Calculated properties

crystal & space group & system & theory & remark & result \\
\hline
splitting of chemisorbed SiF3 into adsorbed SiF2 and a fluorine adatom on Si-terminated NbSi2(10-12) & - & - & rev-vdW-DF2 & - & Si-F separation at the saddle point for the dissociating bond 2.23 Å; ν_imag of the transition state (magnitude, slab frozen) 48 cm^-1; total net Bader charge of the adsorbed species in the TS geometry -0.85 e; zero-point energy contribution to the forward activation barrier -0.03 eV \\
elemental silicon & - & substitutional carbon dopant neighboring the chromium interstitial, charge 0, spin 2, about Cs symmetry, nucleus: Si with 4 Si at 2.36 Å, 3.3 Å from the atom with the most spin & DFT-HSE06 & the isotropic part lacks core polarization & smallest-magnitude principal value of the ²⁹Si hyperfine tensor -7.78 MHz; ²⁹Si A-tensor principal component of second-largest magnitude -8.57 MHz; ²⁹Si HF tensor principal value A_ii (largest in magnitude) -9.12 MHz \\
bare (-111) surface of monoclinic HfO2 & - & F atom (bonded to S; one of 5 alike) of intact adsorbed SF6, θ = 0.76 nm⁻² & r2SCAN on r2SCAN+rVV10 geometries & less sure, as electrons probably drifted into a level that the hole pulls down & QTAIM charge of F in the presence of the core hole, including the hole's charge 0.05 e; increase in the adsorbate's Bader electron population with the core hole (an overestimate of the charge transfer) 0.26 \\
gas-phase reaction Al(N(CH3)2)2Cp → Al(CH3NCH2)Cp + HN(CH3)2 & - & - & PBE0-D3(BJ) & the same calculation in ωB97M-V missed its lab check on main-group barriers; the saddle lies below the separated products & enthalpy barrier at 298 K for one step 197.3 kJ/mol; single-step activation entropy at 298 K and 1 bar -8 J/(mol K) \\
amorphous InGaZnO_x (In/Ga/Zn molar ratio 2/1/3) & - & In atom (neighbours O at 2.05, 2.10, 2.17, 2.18 and 2.20 Å; nearest metal Zn at 3.00 Å; 3.73 Å from the defect) at interstitial H (charge +1; as a hydroxyl; nearest metals Zn at 2.3 Å, Zn at 2.3 Å, Zn at 2.7 Å, Zn at 2.7 Å and Ga at 2.8 Å) & LAK ΔSCF on r2SCAN geometries & not checked against measurements; a learned potential made the glass; without the cell's charged background, about 0.2 eV higher per unit of positive charge & In 3d core-level binding energy shift relative to the In average in the defect-free film -0.05 eV \\
amorphous WO3 with 4.1 OH per nm² (a model of tungsten's native oxide) versus methylated amorphous SiO2 (a model of SiOCH), with 2.8 Si-CH3 and 1.4 OH per nm² & - & initial uptake of bis(ethylcyclopentadienyl)ruthenium after the inhibitor bis(dimethylamino)dimethylsilane (100 Pa; a layer with a one-molecule gap in each cell wherever it stays, which leaves SiOCH with none), partial pressure of the precursor: 10 Pa & transition-state theory on rev-vdW-DF2//r2SCAN+rVV10 (no better than guessing on published processes) & this method missed its lab check on sticking probabilities; first steps on ideal surfaces, not a film's selectivity; one patch of a glass that a learned potential made; the limits are for a further step that takes 1 s or no time; the slab may have a lower form; this approach missed its lab check on selectivity; uptake on SiOCH may be too high; uptake on oxidised W is rough & lower limit of log10(uptake rate on oxidized W / uptake rate on SiOCH) at 150 °C 1.1; upper limit of the common logarithm of the ratio of the uptake rate on oxidized tungsten to that on SiOCH at 150 °C 4.1 \\
clean (100) surface of TiN & - & reaction C4H12NSi* + H2 → C4H13NSi + H* at a full inhibitor layer of bis(dimethylamino)dimethylsilane (bound by SiMe2(NMe2)2 → SiC4H12N* + C2H6N*; 1.1 per nm²), 1.78 nm² supercell & rev-vdW-DF2//r2SCAN+rVV10 & r2SCAN+rVV10 missed its lab check on layers' densities and losses; other bonds change too & ΔE, separated reactants → separated products 1.86 eV \\
clean Mo(110) vs. amorphous SiO2 with 4.1 OH/nm² & - & initial uptake of tricarbonyl(trimethylenemethane)ruthenium after the inhibitor acetylacetone (enol) (100 Pa; a layer with a one-molecule gap in each cell wherever it stays), partial pressure of the precursor: 10 Pa & transition-state theory on r2SCAN+rVV10 (no better than guessing on published processes) & this method missed its lab check on sticking probabilities; first steps on ideal surfaces, not a film's selectivity; one patch of a glass that a learned potential made; the limits are for a further step that takes 1 s or no time; the reference surface relaxed to a lower form; the slab has a lower form; this approach missed its lab check on selectivity; uptake on Mo(110) is rough & lower bound on log10(r_uptake on Mo(110) / r_uptake on SiO2) at 250 °C 2.4; lower bound on log10(r_uptake on Mo(110) / r_uptake on SiO2) at 350 °C 0.3; maximum log10 ratio of uptake rates, Mo(110) over SiO2, at 250 °C (upper bound) 3.9; maximum log10 ratio of uptake rates, Mo(110) over SiO2, at 350 °C (upper bound) 5.4 \\
reaction Co(tmeda)Cl2* → Co(CH3N(CH2)CH2CH2N(CH3)CH3)Cl2* + H* on Co/Si-terminated CoSi(100) & - & tmeda: tetramethylethylenediamine & harmonic transition-state theory on r2SCAN+rVV10//rev-vdW-DF2 & the same calculation in rev-vdW-DF2 missed its lab check on barriers; the energy of spin polarization is rev-vdW-DF2's; the barrier may be far too high, as the path may not begin at the reactant's lowest pose; the slab's lower magnetic state isn't used & 200 °C forward rate constant, log10(k/s⁻¹) 1.8; 300 °C forward rate constant, log10(k/s⁻¹) 3.9; 400 °C forward rate constant, log10(k/s⁻¹) 5.5 \\
W at the Σ9 (114)[1-10] symmetric tilt boundary in body-centred cubic Mo & - & substitutional solute on the Mo site, 4.75 atoms nm⁻² & PBEsol + Landauer transport & the same calculation in r2SCAN missed its lab check on pure metals' clean boundaries; the solute hardly binds there; the solute's site lies off the boundary plane; may not be converged & increase in resistance-area product over the clean boundary 0.027 fΩ m²; RA 0.866 fΩ m²; average reflection probability R 52.3 %; specific Landauer conductance (per unit area) 0.6042 ×10¹⁵ S/m² \\
amorphous In-Ga-Zn oxide (In:Ga:Zn = 2:1:2) & - & Ga atom (with a share of the trapped electrons; neighbours O at 1.84, 1.85, 1.86 and 1.89 Å; nearest metal Ga at 2.96 Å; 2.4 Å from the defect) at an O vacancy (charge 0; the missing O was bonded to 1 In, 1 Ga and 1 Zn; nearest metals Zn at 1.7 Å, In at 1.8 Å, Ga at 2.4 Å, Zn at 2.9 Å and In at 3.2 Å) & LAK ΔSCF on r2SCAN geometries & not checked against measurements; a learned potential made the glass & Ga 2p core-level binding energy shift relative to the Ga average in the defect-free film 0.13 eV \\
gaseous B2(OH)4 & - & name: tetrahydroxydiboron & ωB97M-V//ωB97X-D3(BJ) & the ion is at best metastable & adiabatic ionisation energy 9.52 eV \\
α-cristobalite SiO2(101) surface with a single-silanol density of 4.9 nm⁻² & - & reaction O-SiH(NMe2)2* + O3 → O-Si(NMe2)2(OOOH)* (oxidant's insertion; following O-H* + SiH(NMe2)3 → O-SiH(NMe2)2* + HNMe2; the grafted Si is bonded to one O of the surface), 1.63 nm² surface cell & transition-state theory on ωB97M-V//r2SCAN+rVV10 & not checked against measurements; one determinant describes ozone poorly & log10 of the gas-surface reaction rate in s⁻¹ per free site at a reactant gas pressure of 1 Torr and 100 °C -0.7; log10 of the gas-surface reaction rate in s⁻¹ per free site at a reactant gas pressure of 1 Torr and 200 °C 0.0; log10 of the gas-surface reaction rate in s⁻¹ per free site at a reactant gas pressure of 1 Torr and 300 °C 0.5; log10 of the gas-surface reaction rate in s⁻¹ per free site at a reactant gas pressure of 1 Torr and 400 °C 0.9; common logarithm of the rate constant in s⁻¹ for the adsorbed reactant to cross the barrier at 100 °C 9.4 \\
low-density non-crystalline InGaZnO4 (mass density 4.75 g/cm³) & - & O atom (neighbours Ga at 1.82 Å (which has 3 O), Zn at 1.94 Å (4 O), In at 2.07 Å (5 O); 2.84 Å from the defect) at an O vacancy (charge 0; the missing O was bonded to 2 In and 1 Ga; nearest metals In at 1.7 Å, Ga at 1.7 Å, In at 1.8 Å, Zn at 3.4 Å and In at 3.8 Å), spectrum broadened by 1 eV, photon energies calibrated using the experimental ZnO peak & r2SCAN with a full core hole & such values missed their lab check; a learned potential made the glass & photon energy at which the O K-edge absorption cross section first reaches 0.25 Mb 531.44 eV; O K-edge XAS intensity-weighted average energy (IWAE, 528–548 eV) 539.02 eV; E_peak (O K-edge XAS, peak 1 of 4) 535.6 eV; O K-edge NEXAFS peak energy (2nd peak out of 4) 537.1 eV; position of the 3rd of 4 oxygen K-edge X-ray absorption peaks 538.8 eV; energy of the 4th of 4 peaks in the oxygen K-edge X-ray absorption spectrum 546.4 eV \\
a-In-Ga-O (cation ratio In:Ga = 1:2) & - & O atom (bonded to 2 In and 1 Ga; 2.78 Å from the defect) at an O vacancy holding two H (charge 0; as two H on metals; the missing O was bonded to 4 Ga; nearest metals Ga at 1.6 Å, Ga at 2.1 Å, Ga at 2.3 Å, Ga at 2.3 Å and Ga at 3.2 Å) & LAK on r2SCAN geometries & such values missed their lab check; a learned potential made the glass & ¹⁷O quadrupolar coupling constant C_Q 5.43 MHz \\
zirconium(III) nitride & Fm-3m & free-standing 0.65 nm thick (110) film, 4-layer slab & RPBE on rescaled r2SCAN geometries & functionals differ widely on its moments & electronic density of states at the Fermi energy, N(E_F) 0.589 states/(eV atom) \\
gaseous RuCl2(CO)4⁻ & - & doublet, in loosely held pieces, anion of: tetracarbonyldichlororuthenium & ωB97X-D3(BJ) & - & minimum internuclear distance r_min(Ru–Cl) 2.420 Å; minimum internuclear distance r_min(Ru–C) 1.867 Å \\
NbCl5···(CH3)3CNH2 reactant complex on the gas-phase protonolysis pathway to Nb((CH3)3CNH)Cl4 + HCl & - & multiplicity: singlet & ωB97X-D3(BJ) & - & entropy difference ΔS vs. free reactants (298 K, 1 bar) -180.1 J/(mol K); Σq_Hirshfeld (atoms of reactant 1) -0.20 e \\
O vacancy in the near-interface region of SiO2 on polar-face 4H-SiC & - & depth 2.6 Å from interface 1 into amorphous SiO2, 4H-SiC Si face (0001), site bonded to 2 Si & DFT-HSE06 & one site in one model; the carrier is trapped on other atoms nearby & net spin moment of the cell at charge +1 1 μB; shortest Si···Si separation across the vacancy, charge state +1 2.41 Å; Hirshfeld spin on the main spin-bearing atom, C, q = +1 0.64 μB \\
adsorbed SF6 on amorphous Al2O3 at an OH coverage of 7.2 groups per nm² & - & molecular adsorption, coverage 0.90 nm⁻² & rev-vdW-DF2//r2SCAN+rVV10 & not checked against measurements; one small patch, and a learned potential made the glass; the surface is metastable, as it has a lower form; a bond of the surface opens & E_ad (negative values indicate attraction to the surface) -0.28 eV \\
Ge(111)-H surface & - & reaction PH3(g) + H* → PH2* + H2(g) (exchange with a surface group; the two bonds swap partners) at a surface Ge atom, 1.25 nm² surface cell & HSE06-D3(BJ)//r2SCAN+rVV10 with a CCSD(T) cluster correction & not checked against measurements & ΔE‡ (from the adsorbed state) 2.36 eV; apparent barrier referenced to separated reactants 2.16 eV; energy barrier of the reverse surface reaction, from adsorbed products 2.59 eV; overall reaction barrier, maximum energy rise from any state to a subsequent state, including product desorption 2.36 eV \\
adsorbate-free Ru(0001) & - & Co atom (in C6H5CoO; bonded to 6 C, and to 3 Ru of the surface) of reacted CoCp(CO)2 (split into C6H5CoO (on Ru) and CO (on Ru)), θ = 0.99 nm⁻² & PBEsol ΔSCF on r2SCAN+rVV10 geometries & not checked against measurements; other products may be lower; less sure for a transition metal in a compound & core-level Co 2p3/2 binding-energy shift (relative to Co bonded to 7 C in gaseous CoCp(CO)2, after adding the adsorbate-free surface's work function) -2.46 eV \\
YPd & Cmcm & r2SCAN structure, axes a < c < b & PBEsol + Boltzmann transport with a constant relaxation time & the same calculation in r2SCAN missed its lab check on Hall coefficients for a constant mean free path; the mean Hall coefficient's sign depends on the scattering that is assumed; so anisotropic that a polycrystal's value can lie far from the mean & ordinary Hall coefficient R_0 at 295 K in a weak field parallel to a (negative for electron-like carriers) -0.344 ×10⁻¹⁰ m³/C; ordinary low-field Hall coefficient R_H for B ∥ b at 295 K (negative for electrons) 0.467 ×10⁻¹⁰ m³/C; 295 K low-field ordinary Hall coefficient (B along c, electrons negative, holes positive) -0.477 ×10⁻¹⁰ m³/C; direction-averaged initial slope dρ_H/dB of the ordinary Hall resistivity at 295 K (negative if electron-like) -0.118 ×10⁻¹⁰ m³/C \\
H3O⁺-assisted hydrolysis of the Nb–N bond of NbO(OH)2-NHNbO(OH)2 (a model cluster for the oxidized niobium nitride surface) in water & - & extra explicit H2O: 3, etchant: 1 mol/L, reaction type: hydrolysis & ωB97M-V/SMD//B3LYP-D4 & this method missed its lab check; rough, as its top isn't a saddle; the metal has fewer neighbors than in many solids, so may react far more easily than its film; the metal may hold too few waters; ωB97M-V's barriers on metals are below measured ones; forms with a further bridge, which can be much lower, were left out & Gibbs free energy barrier at 25 °C (largest rise from the reactants or any preceding minimum) 31.8 kJ/mol; log10 of the reaction rate per bond in 1/s from the Eyring equation at 25 °C with 1 M etchant 7.2 \\